DFT-PBEsol gives rhombohedral Al₂As₃Ga₃N₂ in #160 a formation energy per atom of -0.22 eV atom⁻¹.

PBEsol+DMFT gives tetragonal Al₄GeMn₄Si₃ in #107 a largest local d moment surviving at long times in the paramagnet of 1.475 μB, a maximum instantaneous local moment of a d shell of 2.296 μB and a quasi-particle mass in units of the bare band mass of 3.309.

DFT-PBEsol predicts that substitutional chlorine on the sulfur site in tetragonal BeS₂Zn in #115 (1 of 16 replaced) has an energy of substitution of 2.12 eV.

BEEF-vdW gives tetragonal Ni₃Pd₂Rh in #123 a N(E) within ~0.4 eV of EF of 1.439 states/eV per atom, a spin polarisation near the Fermi level of -40.93 % and a maximum site-projected spin moment of 0.810 μB.

DFT (LDA) predicts that cubic CaH₆RuSr in #216 has a shear modulus (VRH average) of 38.51 GPa, an E_VRH of 95.47 GPa, a largest normal-mode wavenumber at the simulation cell's Brillouin-zone center of 1810 cm-1, an enthalpy of mixing ΔH_mix from the Fm3̄m end members Sr₂RuH₆ and Ca₂RuH₆ of 12.02 meV per atom, a Hill-averaged Poisson ratio of 0.240 and a longitudinal wave velocity of the polycrystalline aggregate of 5.248 km/s.

r2SCAN+D3(BJ) predicts that the (101̄1) surface plane of corundum-type O₃V₂ in #167 (6.0-Å-thick slab) has an electron affinity (EA) of 4.11 eV.

PET-OMAD-S (machine-learned potential) gives cubic CuInRhZr in #216 a compression modulus of 149 GPa.

DFT-r2SCAN predicts that substitutional ruthenium on the tantalum site (site 1 of 3) in trigonal HfN₆Ta₃Zr₂ in #156 (1 of 12 replaced) has a unit-cell parameter a of 3.061 Å, a length of lattice vector c of 16.56 Å and a per-atom volume change ΔV/V0 of 0.352 %.

DFT-r2SCAN gives substitutional palladium on the lead site in rocksalt PbTe (1 of 16 replaced) a unit-cell parameter a of 6.480 Å, a ⟨dNN⟩ (dopant site, 6-fold coordination) of 2.951 Å and a per-atom volume change ΔV/V0 of -2.577 %.

MS1 predicts that the (001) surface plane of monoclinic Cu₄Si₂Y₃ in #12 (7.7-Å-thick slab) has a work function φ of 3.50 eV.

DFT-HSE06 gives the (112̄0) surface plane of hexagonal Co₇Fe in #187 (4.9-Å-thick slab) (remark: doubtful: it includes the strain energy of another functional's geometry) an E_surf of 1.53 J/m^2.

r2SCAN+D3(BJ) gives a sheet of AlCl3 in R-3 (3 layers) a calculated bandgap energy of 6.15 eV.

PBEsol+U predicts that substitutional arsenic on the zinc site in orthorhombic O₃SiZn in #72 (1 of 8 replaced) has a net spin magnetization integrated over the cell of 1 μB and a maximum site-projected spin moment of 0.374 μB.

DFT-PBEsol predicts that the (100) surface plane of orthorhombic AgInS₂ in #33 (7.0-Å-thick slab) has an electron affinity (EA) of 4.67 eV.

DFT-PBEsol gives a neutral vacancy on the cadmium sublattice in orthorhombic As₂Cd in #33 (24-atom supercell) a calculated max. energy gap near EF of 0.818 eV and a calculated energy separation between the highest filled and lowest empty states of 0.000 eV. Measurements on undoped As2Cd (tetragonal, I4122) find a band gap of 1.0 eV.

r2SCAN+D3(BJ) predicts that Rh2AgSn4 in R-3m has a N(E) within ~0.2 eV of EF of 0.385 states/eV per atom.

DFT-HSE06 predicts that a (101̄1)-oriented slab of BaFe₂H₆ (thickness: approx. 9 Å, indexing: ordered cell) has a N(E) within ~0.2 eV of EF of 0.044 states/eV per atom, a spin polarisation near the Fermi level of 95.50 % and a maximum site-projected spin moment of 2.835 μB.

HISS predicts that substitutional germanium on the aluminum site in tetragonal AlCu₂Ni in #123 (1 of 8 replaced) has a N(E) within ~0.4 eV of EF of 0.306 states/eV per atom.

HSEsol gives trigonal C₂Nb₃P₂Ti in #156 a N(E) within ~0.4 eV of EF of 0.220 states/eV per atom.

DFT-HSE06 predicts that the (010) surface of In2PAs in Pmn21 (17.0 Å film) has an electron affinity (EA) of 4.01 eV.

WC predicts that the (110) surface plane of cubic Cl₆Cs₂Mn in #225 (7.2-Å-thick slab) (remark: doubtful: it includes the strain energy of another functional's geometry) has an E_surf of 0.13 J/m^2.

DFT-r2SCAN gives neutral platinum on the silver site (next to 2 Ag and 10 Pt) in orthorhombic Ag₃Pt₁₃ in #38 (32-atom supercell) a N(E) within ~0.4 eV of EF of 1.225 states/eV per atom.

HISS predicts that an atomically thin sheet of trigonal I₆Mg₂Mn in #162 (1L) has a total magnetic moment per atom of 0.56 μB per atom.

DFT-PBEsol predicts that a neutral W vacancy in NbVW in Imma (36-atom cell, from the pure elements) has a formation enthalpy of 3.63 eV.

DFT-PBEsol predicts that the (101̄0) surface plane of ε-NTa in #189 (7.5-Å-thick slab) has a work function φ of 4.37 eV. Experimentally, NTa (phase not stated) has a work function of 4.3 eV (film, approximate, gate metal).

PBEsol+DMFT gives the (110) surface plane of cubic Cl₆Cs₂MnTl in #225 (11.2-Å-thick slab) a calculated bandgap energy of 0.00 eV.

PBEsol+DMFT gives orthorhombic Fe₄Mn₂Ni in #44 a largest local d moment surviving at long times in the paramagnet of 3.314 μB and a maximum instantaneous local moment of a d shell of 3.534 μB.

HISS gives tetragonal AgGaSc₂ in #123 a N(E) within ~0.4 eV of EF of 0.441 states/eV per atom.

HSEsol predicts that tetragonal CoFePt in #107 has a calculated bandgap energy of 0.00 eV.

mBEEF gives the (110) surface plane of tetragonal Ru₃V₂Zr in #123 (8.4-Å-thick slab) a N(E) within ~0.2 eV of EF of 1.022 states/eV per atom.

DFT-r2SCAN gives the (110) surface plane of monoclinic Ca₂O₈Ti₃ in #12 (10.4-Å-thick slab) an electron affinity (EA) of 2.92 eV.

DFT-r2SCAN predicts that tetragonal GePd₄Se₈ in #119 has a unit-cell parameter a of 7.498 Å and a length of lattice vector c of 10.60 Å.